Formula; Space group; Case; Method; Lowest q = 0 optical phonon frequency ν_opt (minus sign if imaginary) [cm-1]
tetragonal AuAlS2; I4/mcm; on the lattice of InAlS2; hybrid DFT (HSE06); -171.5
tetragonal MoTi8; I4/mmm; -; DFT-PBEsol; -89.08